According to CCSD(T)//ωB97X-D3(BJ), the gas-phase oxidative addition MoHCp(CO)2 + H2 → MoH3Cp(CO)2 (remark: the same calculation in ωB97M-V missed its lab check on activation energies; its basis overbinds saddles with such heavy atoms, so the barrier is probably too low) has a transition-state enthalpy at 298 K (relative to the separated reactants, singlet path, step 2 of 2) of -118.1 kJ/mol.
At the r2SCAN-D4/SMD//B3LYP-D4 level, hydrolysis of the Si–O bond in the SiO2 cluster model SiF3-OSi(OH)3 by H2O in aqueous solution (6 further explicit waters, in pure water, associative path) (remark: this method missed its lab check) shows a Gibbs energy of the product complex relative to the separated reactants (25 °C) of -8.2 kJ/mol.
According to r2SCAN+rVV10, a neutral Se atom on P's site in bare GaP(110) (1.25 nm² cell) has a Bader charge of the Se atom (in the top atomic layer) of -0.76 e, a Bader charge of the Se atom (in the second atomic layer) of -0.81 e, a Bader charge of the Se atom (in the third atomic layer) of -0.83 e, a Bader charge of the Se atom (in the fourth atomic layer) of -0.82 e and a Bader charge of the Se atom (in the sixth atomic layer) of -0.82 e.
At the rev-vdW-DF2 level, an ordered monolayer of the thiol C6HF5S (R-SH → RS* + ½ H2, R = pentafluorophenyl) on clean Ni(111) single-crystal surface (remark: not checked against measurements; a small difference, which magnifies errors) shows a reaction energy per added molecule (on going from 3.21 to 3.85 per nm², negative if favourable) of -1.4 eV.
At the r2SCAN level, H interstitial defect in a low-density amorphous InGaZnO4 network (4.75 g cm⁻³) (168-atom sample no. 5, Fermi level at the conduction band minimum, against ½H2) (remark: a learned potential made the glass; the activation energy is too high, to judge by measurements) shows a lowest formation energy plus long-range migration barrier (charge +1) of 0.50 eV.
At the r2SCAN level, a pair made of a substitutional Zr impurity at the Y site and a missing Y atom (Zr_Y–v_Y) in bixbyite yttrium sesquioxide (charge -2, on the Y site with 6 O at 2.28 Å and the Y site with 6 O at 2.25 to 2.33 Å) (remark: such values missed their lab check, which had only other elements) shows an initial-state Y 3d binding-energy shift from the perfect crystal (mean over 2 atoms 3.0 Å from the defect's centre) of -0.58 eV, an initial-state Y 3d binding-energy shift from the perfect crystal (mean over 2 atoms 4.6 Å from the defect's centre) of -0.81 eV and an initial-state Y 3d binding-energy shift from the perfect crystal (one atom 5.2 Å from the defect's centre) of -0.80 eV.
At the r2SCAN level, interstitial B in Nb in Im-3m (most stable site, B next to 6 Nb) (remark: rough, from a coarse k-mesh) shows a relaxation volume of 10.9 Å³.
At the DD-PBE0 on HSE06 geometries level, Mn at an interstitial site (Mn_i) in germanium (at the measured lattice, charge +2, spin 5/2, about Td symmetry, nucleus: Mn with 10 Ge at 2.57 to 2.88 Å, part of the defect and with the most spin) (remark: transition-metal guests' couplings missed their lab check; the orbital term is left out, and may be large) shows an isotropic ⁵⁵Mn hyperfine coupling a of -72.8 MHz and an axial ⁵⁵Mn hyperfine coupling b (A∥ = a + 2b) of 0.00 MHz.
At the HSE06 on r2SCAN geometries level, a Zn atom (bonded to 4 O; 2.59 Å from the defect) at an O vacancy holding two H (charge +2; as one H on metal and a hydroxyl; the missing O was bonded to 2 Ga and 1 Zn; nearest metals Zn at 1.7 Å, Ga at 1.8 Å, Ga at 3.0 Å, Ga at 3.1 Å and Ga at 3.6 Å) in amorphous Ga-Zn-O with Ga:Zn = 1:1 (remark: such values missed their lab check; a learned potential made the glass; includes a lasting rearrangement of the glass) shows a quadrupole coupling C_Q of ⁶⁷Zn of -14.8 MHz.
According to a mean-field microkinetic model on r2SCAN+rVV10//rev-vdW-DF2 (worse than guessing on published processes), thermal atomic layer deposition of iridium on Ir(100) from Ir(MeCp)(chd) with CH3OH as the co-reactant (doses: 10 Pa for 2 s then 100 Pa for 10 s, with 5 s purges, chd: 1,3-cyclohexadiene) (remark: this model missed its lab check; the precursor already loosens a ligand as it lands; the model has no sink for the precursor's carbon, so any that stays limits growth; no growth of Ir, with solid C favoured; that may be false, as this functional puts deposition too far uphill; not yet steady) has a net Ir growth per cycle (200 °C) of 0.00 atoms/nm².
At the PBEsol level, the band of the scissor of NH2 bonded to Si (3 modes per cell) at the reacting site before the step N-H* + SiPh(OMe)3 → N-SiPh(OMe)2* + MeOH on β-Si3N4(0001) with 6.0 NH2 and 6.0 NH per nm² (1.5 nm² cell) (remark: not checked against measurements; rough, from few k-points) shows an infrared intensity (per cell, summed over both in-plane directions) of 29 km/mol.
According to ωB97X-D3(BJ), the gas-phase reaction Mo(CO)5 + SiF(OH)(OSiH3)2 → MoH(OSiF(OSiH3)2)(CO)5 (second reactant: a molecular model of a silanol beside a fluoride; surface modeled: silica) (remark: the path may end in a higher isomer of the product) has a zero-point contribution to the reaction enthalpy of -4.7 kJ/mol.
According to DD-RSH-CAM, a substitutional B impurity at the Se site (B_Se) in MgSe2Zn in #115 (an ordered alloy) (remark: this charge state isn't settled) has a distance from the B atom to its nearest neighbour, Se (charge +3) of 2.08 Å, a displacement of the B atom from the lattice site (charge +3) of 2.35 Å, a distance from the B atom to its nearest neighbour, Zn (charge 0) of 2.27 Å, a displacement of the B atom from the lattice site (charge 0) of 0.07 Å, a distance from the B atom to its nearest neighbour, Zn (charge -1) of 2.08 Å and a displacement of the B atom from the lattice site (charge -1) of 0.15 Å.
At the PBE0-D3(BJ)/SMD//B3LYP-D4 level, the aqueous cleavage of the Ge-O bond of Ge(OH)-OGeOH (a cluster model of GeO) by HCl (3 further explicit waters, etchant at 1 mol/L, its parts already together, associative path) (remark: this method missed its lab check) shows a Gibbs energy of the first intermediate relative to the separated reactants (adduct, 25 °C) of -29.5 kJ/mol, a Gibbs energy of the second transition state relative to the separated reactants (H transfer, 25 °C) of -13.4 kJ/mol, a Gibbs energy of the second intermediate relative to the separated reactants (adduct, 25 °C) of -19.5 kJ/mol, a Gibbs energy of the third transition state relative to the separated reactants (H transfer, 25 °C) of -12.4 kJ/mol, a Gibbs energy of the third intermediate relative to the separated reactants (adduct, 25 °C) of -22.1 kJ/mol and a Gibbs energy of the fourth transition state relative to the separated reactants (Ge-Cl forms and Ge-O breaks, 25 °C) of -3.5 kJ/mol.
At the RPBE ΔSCF on r2SCAN+rVV10 geometries level, a C atom (bonded to H and 2 C, and to Co of the surface; C-C 1.42 to 1.44 Å, C-surface Co 2.04 Å; one of 3 alike) of intact adsorbed aniline on bare Co(0001) (coverage 1.19 per nm²) (remark: not checked against measurements) shows a core-level C 1s binding-energy shift (relative to C bonded to H and 2 C in gaseous aniline, a mean over 3 such atoms, after adding the adsorbate-free surface's work function) of -0.44 eV.
According to rev-vdW-DF2//r2SCAN+rVV10, the ligand transfer F* + AlCl2(CH3) → Cl* + AlFCl(CH3), which hands Cl to a top Hf atom (originally bonded to 5 F and 3 O) on fluorinated monoclinic HfO2(-111), with 18.3 F per nm² (1.31 nm² cell) (remark: not checked against measurements; other bonds change too; the starting site has a lower form; the surface is metastable, as it has a lower form) has a reaction energy (from the most strongly bound state found to the separated products) of 1.75 eV.
At the DD-r2SCAN level, a pair made of a substitutional S impurity at the O site and a missing O atom (S_O–v_O) in β-gallium sesquioxide (on the O site with 3 Ga neighbours at a mean 1.91 Å and the O site with 4 Ga neighbours at a mean 2.01 Å, net spin 1 μB at charge +3 and 0 μB at charge +2) (remark: one charge is never the lowest (negative U); the same atoms are lower as another defect; the pair isn't bound at some charges; such barriers missed their lab check, and real ones can be far lower) shows a Marcus capture barrier (electron capture at charge +3) of 1.98 eV.
At the r2SCAN+rVV10 on rescaled r2SCAN geometries level, O at a vacancy trap on the Si sublattice of titanium carbosilicide in #194 (O next to 3 Ti) (remark: not checked against measurements; the lowest interstitial has a host atom off its site, which may take a high barrier to reach) shows a binding energy of interstitial O to the vacancy (positive if they attract, without zero-point energy) of 1.35 eV and a binding energy of interstitial O to the vacancy (positive if they attract, with zero-point energy from r2SCAN) of 1.35 eV.
According to ωB97M-V/SMD//B3LYP-D4, the second transition state in the aqueous cleavage of the Si-Si bond of SiH2(OH)-SiH3 (a cluster model of silicon) by HF2⁻ with NH4⁺ (3 further explicit waters, etchant at 1 mol/L, its parts already together, associative path; at this point: Si-F forms) has a Si-Si Wiberg bond order (bond to the leaving group) of 0.88, an intrinsic atomic orbital charge on the central Si of 1.00 e, an intrinsic atomic orbital charge on the leaving Si of 0.25 e and a Si-F Wiberg bond order (forming bond) of 0.20.
According to rev-vdW-DF2//r2SCAN+rVV10, the reaction Hf* + 4 F* + Sn(acac)2(g) → Hf vacancy + HfF3(acac)(g) + SnF(acac)(g) at a top Hf atom (originally bonded to 6 F) on HfF4(-111) (1.78 nm² cell) (remark: r2SCAN+rVV10 missed its lab check on which materials etch) has an overall reaction energy per atom removed of 1.91 eV.
At the DD-PBE0 on HSE06 geometries level, a substitutional Pb impurity at the Zr site (Pb_Zr) in monoclinic zirconium(IV) oxide in #14 (charge -1, spin 1/2, about C1 symmetry, nucleus: O with 3 Zr at 2.13 to 2.23 Å and 1 Pb at 2.38 Å, 2.38 Å from the atom with the most spin) (remark: this charge is never the stable one) shows an isotropic ¹⁷O hyperfine coupling a of -31.8 MHz, an axial ¹⁷O hyperfine coupling b (A∥ = a + 2b) of -10.7 MHz, a quadrupole coupling eQVzz/h of ¹⁷O of -0.96 MHz and a net spin on the atom (in its Voronoi cell) of 0.071 electrons.
According to HSE06, C interstitial near the Si4O5N2–Si(001) interface (0.7 Å into the Si from interface 2, bonded to 1 H + 3 Si at charge +2, bonded to 3 Si at charge -2) (remark: one site in one model; its rebonding leaves an atom further out short of a bond; this method missed its lab check) has an isotropic Si-29 hyperfine coupling of the atom with the most spin (charge state -1) of -226.2 MHz.
At the RPBE-D3//r2SCAN+rVV10 level, SiH2I2 adsorbed on bare hexagonal La2O3(0001) (coverage 0.83 per nm², intact) (remark: not checked against measurements; at best metastable, as a reacted form is lower in r2SCAN+rVV10) shows an adsorption energy (negative if bound) of -1.01 eV.
According to rev-vdW-DF2, AbC AcB-stacked ZrSSe on HfSe2, with ZrSSe ordered S-Zr-Se from the bottom (sites lettered from the bottom, anions in capitals, strained to a common lattice) (remark: not checked against measurements) has a calculated band gap of 0.3 eV.